{"compound": "dissociative electron attachment to gas-phase SiH₂Br yielding Br⁻ and SiH₂", "method": "B2GP-PLYP-D3(BJ)//ωB97X-D3(BJ)", "remark": "not checked against measurements", "E_th (thermochemical, 0 K) [eV]": -0.18}
{"compound": "clean Mo(110)", "system": "Mo(CO)6 adsorbed on a full inhibitor layer of ethanethiol (bound by EtSH → C2H5S* + ½ H2; 5.9 per nm²), less one molecule per cell,, A = 1.54 nm², P = 10 Pa", "method": "transition-state theory on r²SCAN+rVV10", "remark": "not checked against measurements; with estimated vibrations", "log10 of the equilibrium fractional coverage of the molecular (non-dissociated) precursor state at 250 °C, ignoring its reactions": -10.0}
{"compound": "tetragonal LuNiBC", "space_group": "P4/nmm, #129", "system": "crystal structure from r2SCAN", "method": "r²SCAN + spin-orbit coupling", "average Fermi velocity [×10⁵ m/s]": 5.93}
{"compound": "Ti(NEt2)4 adsorbed on hydroxylated α-Al2O3(0001), with 15.3 bridging OH per nm²", "system": "molecular adsorption, coverage 0.73 nm⁻²", "method": "r²SCAN+rVV10", "adsorbate net charge from Bader analysis [e]": 0.01, "adsorption-induced vacuum level shift [eV]": -0.08}
{"compound": "[Ni(C₂O₄)(H₂O)₄] in water", "system": "octahedral, triplet, ligand bound by 2 carboxyl O; ligand, in any protonation state: oxalate", "method": "ωB97M-V/SMD//B3LYP-D4 with no outer waters", "IAO partial charge of Ni [e]": 1.39, "intrinsic atomic orbital charge on the oxalate ligand [e]": -1.74, "mean IAO charge of the aqua ligands [e]": 0.09, "maximum hydrogen IAO charge [e]": 0.434, "spin population ρ_s(Ni)": 1.77}
{"compound": "dissociative electron ionisation of an isolated TaBr₄ molecule giving neutral TaBr₃, Br⁺ and 2 outgoing electrons", "method": "CCSD(T)//ωB97X-D3(BJ)", "remark": "not checked against measurements; a ground state's spin is unsure", "E_th (thermochemical, 0 K) [eV]": 15.45}
{"compound": "gas-phase reaction PtMe2(cod) + H2O → PtMe(OH)(cod) + CH4", "system": "cod: 1,5-cyclooctadiene", "method": "r²SCAN-D4//PBE0-D3(BJ)", "remark": "not checked against measurements; the barrier from the reactants' complex may be much higher", "enthalpy of activation at 298 K (one step, relative to separated reactants) [kJ/mol]": 110.6}
{"compound": "tetragonal Pt₅CdP", "space_group": "P4/mmm, #123", "system": "crystal structure from r2SCAN", "method": "DFT-PBEsol", "ballistic conductance per unit area across the (001) plane [×10¹⁵ S/m²]": 0.465, "ballistic conductance per unit area across the (100) plane [×10¹⁵ S/m²]": 0.476, "ballistic conductance per unit area across the (110) plane [×10¹⁵ S/m²]": 0.476, "ballistic conductance per unit area across the (101) plane [×10¹⁵ S/m²]": 0.492, "ballistic conductance per unit area across the (111) plane [×10¹⁵ S/m²]": 0.492}
{"compound": "Ir(111)-(2×2) with 0.25 ML of O in fcc sites", "system": "C atom (in C6H15O3Si; bonded to 3 H and C; 5.3 Å above the adsorbate-free surface's top heavy atom; one of 2 alike) of reacted Si(OEt)4 (split into C6H15O3Si (on Ir and O) and C2H5O (on Ir)), adsorbate coverage of 0.98 per nm²", "method": "RPBE ΔSCF on r²SCAN+rVV10 geometries", "remark": "its lab check passed, but had no case like this; other products may be lower; the hole is probably overscreened in this small cell; a charge-transfer final state, so the main line may lie higher", "C 1s BE (vs. E_F, one-point calibration to experiment) [eV]": 285.30}
{"compound": "*CCN → *C2 + *N on C54-TiSi₂(111) (Si-terminated)", "method": "harmonic transition-state theory on optB88-vdW//rev-vdW-DF2", "remark": "the same calculation in rev-vdW-DF2 missed its lab check on barriers; the surface itself rearranges; a much lower path may exist", "log₁₀ of the forward rate constant k_f (s⁻¹) at 200 °C": 0.4, "log₁₀ of the forward rate constant k_f (s⁻¹) at 300 °C": 2.7, "log₁₀ of the forward rate constant k_f (s⁻¹) at 400 °C": 4.3, "300 °C reverse rate constant per site at unit coverages, log10(k/s⁻¹)": 0.0}
{"compound": "zinc-blende SiGe", "space_group": "F-43m", "system": "interstitial H next to interstitial O, an ordered alloy, charge +1, C1 symmetry, local vibrational mode: the 4th highest of 5 found about its light atoms", "method": "DFT-r2SCAN", "remark": "further local modes may be missing", "kinetic energy fraction of the mode localized on a Si neighbor at 1.72 Å from the defect O": 0.37, "KE(defect O)/KE(mode)": 0.36, "kinetic energy fraction of the mode localized on a Ge neighbor at 1.94 Å from the defect O": 0.09, "KE(defect H)/KE(mode)": 0.05, "fractional contribution to the mode kinetic energy from a Ge atom in the neighbourhood of the defect": 0.02, "angle between ⟨111⟩ and the displacement of the defect O atom [degrees]": 24}
{"compound": "clean W(110)", "system": "acetylacetone (enol) adsorbed, surface cell area 1.13 nm²", "method": "RPBE//r²SCAN+rVV10", "remark": "not checked against measurements", "adsorption energy for molecular (undissociated) adsorption, negative if favorable [eV]": -0.65}
{"compound": "HfO₂ (bulk)", "space_group": "P21/c", "system": "etch reaction HfO2(s) + 4 iPrOH(g) → Hf(OiPr)4(g) + 2 H2O(g)", "method": "RPBE//r²SCAN+rVV10", "remark": "only r2SCAN+rVV10 has a lab check's verdict", "overall energy of reaction per atom etched [eV]": 0.80}
{"compound": "tetragonal NiPdGe", "space_group": "P4/nmm, #129", "system": "crystal structure from r2SCAN", "method": "DFT-r2SCAN", "ballistic conductance per unit area across the (001) plane [×10¹⁵ S/m²]": 0.249, "ballistic conductance per unit area across the (100) plane [×10¹⁵ S/m²]": 0.294, "ballistic conductance per unit area across the (110) plane [×10¹⁵ S/m²]": 0.288, "ballistic conductance per unit area across the (101) plane [×10¹⁵ S/m²]": 0.286, "ballistic conductance per unit area across the (111) plane [×10¹⁵ S/m²]": 0.277}
{"compound": "the reaction H2* → 2 H* on Ru(0001) precovered with 1.9 dmpd per nm²", "system": "1.59 nm² cell, dmpd: 2,4-dimethylpentadienyl", "method": "harmonic transition-state theory on rev-vdW-DF2", "remark": "this method missed its lab check on clean surfaces' barriers", "300 °C reverse rate constant per site at unit coverages, log10(k/s⁻¹)": 7.4, "log10(reaction probability per collision from the gas) at 300 °C, site blocking by the layer ignored": -0.2}
{"compound": "Ta5Sb4", "space_group": "I4/m", "system": "r2SCAN structure", "method": "HSE06 + Boltzmann transport with a constant mean free path", "remark": "the same calculation in r2SCAN missed its lab check", "Hall carrier concentration n_H at 295 K (from the magnitude of the mean R_H) [×10²² cm⁻³]": 1.27, "Hall mobility at 295 K normalized to a 1 nm mean free path [cm²/(V s)]": 1.91}
{"compound": "W(CO)₆(ads) on bare β-phase Ga₂O₃(010)", "system": "molecular adsorption, coverage 0.73 nm⁻²", "method": "rev-vdW-DF2//r²SCAN+rVV10", "remark": "not checked against measurements; the surface is metastable, as it has a lower form", "adsorption energy (negative if bound) [eV]": -1.16}
{"compound": "through-layer Se divacancy on neighbouring sites of the two faces of free-standing single-layer 1T-HfSe₂", "method": "DFT-HSE06", "remark": "a further charge may be stable", "preferred charge state when the Fermi level lies at the middle of the band gap [e]": 2, "most positive stable charge state [e]": 2, "lower limit of the stable charge-state range [e]": 0.00}
{"compound": "hydroxylated monoclinic ZrO2(-111), with 4.5 bridging OH per nm²", "system": "reaction Zr(NMe2)4 → Zr(NMe2)3* + NMe2* (Zr(NMe2)4 = tetrakis(dimethylamido)zirconium) at a full inhibitor layer of (dimethylamino)trimethylsilane (bound by SiMe3(NMe2) + H* → SiC3H9* + C2H7N; 3.0 per nm²), less one molecule per cell,, 1.33 nm² cell, gas at 10 Pa", "method": "transition-state theory on ωB97M-V//r²SCAN+rVV10", "remark": "not checked against measurements; from a constrained structure, not a true saddle; other bonds change too; the product can fall back, so it assumes a further step that takes 1 s; with estimated vibrations", "log10(net TOF / s⁻¹) at 150 °C, without competing reactions": -4.0, "log10(net TOF / s⁻¹) at 250 °C, without competing reactions": -4.8, "log10(net TOF / s⁻¹) at 350 °C, without competing reactions": -6.5}
{"compound": "beta-Si₃N₄", "system": "substitutional Au impurity at the Si site (Au(Si)), charge 0, spin 1/2, about C1 symmetry, nucleus: N with 3 Si at 1.78 to 1.81 Å, 3.15 Å from the atom with the most spin", "method": "r²SCAN on HSE06 geometries", "remark": "the ground state is unsure", "C_Q(¹⁴N) [MHz]": -1.14, "Voronoi spin population of the atom [electrons]": 0.024}
{"compound": "gas-phase silylation WH2Cp2 + SiH4 → WH2(SiH3)Cp + CpH", "method": "PW6B95-D3(BJ)//ωB97X-D3(BJ)", "remark": "not checked against measurements; a ground state's spin is unsure; strong spin-orbit coupling is left out", "ΔH_rxn at 298 K [kJ/mol]": 319.8}
{"compound": "MFM capacitor at V = 0 (film: Pca21 Hf₀.₅Zr₀.₅O₂ (001), both electrodes: W (110))", "system": "8 cation planes thick, ordered alloy, bcc W strained to fit the film, abrupt single-domain model, polarization counted from cubic fluorite, with Nb in place of all the outermost cations and 1/2 O added for each outermost cation at its top interface, at the bottom electrode", "method": "LDA on r²SCAN+rVV10 geometries", "remark": "the same calculation in r2SCAN+rVV10 missed its lab check; includes any change in the interface's bonding", "n-type SBH difference between polarization states (away from minus toward the electrode) [eV]": -0.30}
{"compound": "wurtzite InN", "space_group": "P63mc", "system": "Mg on In's site, charge -1, no free-carrier scattering, 1e20 defects/cm³, averaged over directions", "method": "HSE06 (partly with r²SCAN force constants) + T-matrix and Boltzmann transport", "remark": "the same calculation in r2SCAN missed its lab check on dopants that give free carriers; the defect's scattering is probably a little low", "decrease in the lattice contribution to the thermal conductivity at 300 K [%]": 44, "added lattice thermal resistivity Δ(1/κ_L) at 300 K [m K/kW]": 5.9}
{"compound": "TiO₂ in the rutile structure with Sn occupying 1 of the Ti sites in 8 formula units", "system": "C2/m, cell relaxed at zero pressure", "method": "r²SCAN+rVV10", "remark": "not checked against measurements", "normalized projection of the VBM onto O atoms": 0.98, "Ti-projected weight of the conduction band edge": 0.93, "O-projected weight of the conduction band edge": 0.06}